{"formula": "InScAsCl", "sg": "No. 160", "case": "pressurized to 4 GPa", "xc": "rev-vdW-DF2", "ΔV/V0 [%]": -12.30}